DFT results

With ωB97M-V/C-PCM//B3LYP-D4, we obtain for the aqueous cleavage of the Si-C bond of SiF-CH2 at a corner of the cage Si4(CH2)6, whose other corners bear H (a cluster model of SiC) by HF (3 further explicit waters, etchant at 1 mol/L, associative path) (remark: this method missed its lab check; in ωB97M-V/SMD it lies below a neighboring minimum, so is no barrier from that side; a structure keeps a stray imaginary mode) a G_rel of the 1st TS (Si–F formation with 2-fold H transfer, 25 °C, separated reactants as reference) of 138.7 kJ/mol.
Calculations on the hydrolysis of the Si-H bond of Si(GeH3)(SiH3)2-H (SiGe cluster model) in water (3 further explicit waters, in pure water, associative path) with ωB97M-V/C-PCM//B3LYP-D4 (remark: this method missed its lab check; in ωB97M-V/SMD it lies below a neighboring minimum, so is no barrier from that side) yield a G_rel of the 1st TS (Si–O formation with 2-fold H transfer, 25 °C, separated reactants as reference) of 117.4 kJ/mol.
With LC-ωPBE-D3(BJ)/SMD//B3LYP-D4, we obtain for water-induced Si–O bond scission in aqueous Si(OH)3-OSiH3 (a molecular model of SiO2) (6 further explicit waters, in pure water, associative path) (remark: this method missed its lab check; in ωB97M-V/SMD it lies below a neighboring minimum, so is no barrier from that side) a G_rel of the Si–O bond-forming, H-transfer transition state TS1 (25 °C, zero at separated reactants) of 61.9 kJ/mol, a G_rel of the 2nd TS (H transfer, 25 °C, reference: reactants at infinite separation) of 72.5 kJ/mol and a Gibbs energy ΔG of the Si–O bond-breaking transition state TS3 at 25 °C referenced to infinitely separated reactants of 73.0 kJ/mol.
With ωB97M-V/SMD//B3LYP-D4, we obtain for aqueous Si–N cleavage of the Si(NH2)F2-N(SiH3)2 cluster model of SiN_x with water as the reactant and H3PO4 as the promoter (3 further explicit waters, etchant at 1 mol/L, associative path) (remark: this method missed its lab check; in ωB97M-V/SMD it lies below a neighboring minimum, so is no barrier from that side) a ΔG‡(TS1) vs. separated reactants (Si–O formation, 25 °C) of 32.6 kJ/mol and a G_rel of the 2nd TS (H transfer, 25 °C, reference: reactants at infinite separation) of 10.8 kJ/mol.
With r2SCAN-D4/SMD//B3LYP-D4, we obtain for aqueous-phase scission of the tungsten–oxygen bond in WO2(OH)-OWO2OH (a molecular model for WO3) by the H2PO4⁻ ion (3 further explicit waters, etchant at 1 mol/L, a path on which the metal first binds the new group) (remark: this method missed its lab check; in ωB97M-V/SMD it lies below a neighboring minimum, so is no barrier from that side; includes the metal's uptake of water; the metal may hold too few waters; forms with a further bridge, which can be much lower, were left out) a G_rel of the W–O bond-forming, H-transfer transition state TS1 (25 °C, zero at separated reactants) of -43.8 kJ/mol.
With LC-ωPBE-D3(BJ)/SMD//B3LYP-D4, we obtain for the aqueous cleavage of the Si-N bond of Si(SiH3)(NH2)2-NHSiH3 (a cluster model of silicon-rich nitride) by HF (3 further explicit waters, etchant at 1 mol/L, associative path) (remark: this method missed its lab check; in ωB97M-V/SMD it lies below a neighboring minimum, so is no barrier from that side) a ΔG‡(TS1) vs. separated reactants (Si–F formation, 25 °C) of 5.5 kJ/mol, a Gibbs free energy change from the isolated reactants to the second transition state (involving 2 H transfers) at 25 °C of -6.5 kJ/mol, a G(TS4) − G(separated reactants) for H transfer at 25 °C of -23.6 kJ/mol and a Gibbs energy ΔG of transition state 6 (silicon–nitrogen bond cleavage) at 25 °C referenced to the reactants at infinite separation of -15.5 kJ/mol.
With ωB97M-V/C-PCM//B3LYP-D4, we obtain for aqueous-phase scission of the silicon–oxygen bond in Si(OSiH3)2F-OSiH3 (a molecular model for SiO2) by the H2PO4⁻ ion (3 further explicit waters, etchant at 1 mol/L, associative path) (remark: this method missed its lab check; in ωB97M-V/SMD it lies below a neighboring minimum, so is no barrier from that side) a ΔG‡(TS1) vs. separated reactants (Si–O formation, 25 °C) of 32.2 kJ/mol.
Calculations on Si–Si bond rupture in aqueous medium with OH⁻ as the etching species (silicon represented by the cluster Si(SiH3)2F–SiH3) (3 further explicit waters, etchant at 1 mol/L, associative path) with LC-ωPBE-D3(BJ)/SMD//B3LYP-D4 (remark: this method missed its lab check; in ωB97M-V/SMD it lies below a neighboring minimum, so is no barrier from that side) yield a G_rel of the Si–O bond-forming, H-transfer transition state TS1 (25 °C, zero at separated reactants) of 19.3 kJ/mol.
Calculations on the Si-N bond-breaking reaction in wet etching of silicon nitride by aqueous HF plus H3O⁺ (cluster model Si(NH2)F2-NH2) (3 further explicit waters, etchant at 1 mol/L, its parts already together, associative path) with PBE0-D3(BJ)/SMD//B3LYP-D4 (remark: this method missed its lab check; in ωB97M-V/SMD it lies below a neighboring minimum, so is no barrier from that side) yield a G_rel of the Si–F bond-forming, H-transfer transition state TS1 (25 °C, zero at separated reactants) of 16.4 kJ/mol, a G_rel of the 2nd TS (H transfer, 25 °C, reference: reactants at infinite separation) of -63.4 kJ/mol and a G(TS4) − G(separated reactants) for H transfer at 25 °C of -120.3 kJ/mol.
Calculations on the wet-etch reaction in which liquid water breaks the Si-Si bond of silicon modeled as a SiH2(OH)-SiH2OH cluster (3 further explicit waters, in pure water, associative path) with DLPNO-CCSD(T)/CBS//B3LYP-D4 plus ωB97M-V/SMD solvation (remark: this method missed its lab check; in ωB97M-V/SMD it lies below a neighboring minimum, so is no barrier from that side) yield a G_rel of the 1st TS (Si–O formation with 2-fold H transfer, 25 °C, separated reactants as reference) of 100.9 kJ/mol.
With LC-ωPBE-D3(BJ)/SMD//B3LYP-D4, we obtain for the aqueous cleavage of the Si-Ge bond of SiH(GeH3)2-GeH3 (a cluster model of SiGe) by HF (3 further explicit waters, etchant at 1 mol/L, associative path) (remark: this method missed its lab check; in ωB97M-V/SMD it lies below a neighboring minimum, so is no barrier from that side) a G_rel of the 1st TS (Si–F formation with 2-fold H transfer, 25 °C, separated reactants as reference) of 86.9 kJ/mol and a free energy of the H-transfer transition state TS3 relative to the isolated reactants at 25 °C of 105.4 kJ/mol.
Calculations on the aqueous cleavage of the As-O bond of As(OH)2-OAs(OH)2 (a cluster model of the native oxide of a III-V compound of As) by water (3 further explicit waters, in pure water, associative path) with r2SCAN-D4/SMD//B3LYP-D4 (remark: this method missed its lab check; in ωB97M-V/SMD it lies below a neighboring minimum, so is no barrier from that side) yield a ΔG‡(TS1) vs. separated reactants (As–O formation, 25 °C) of 70.7 kJ/mol.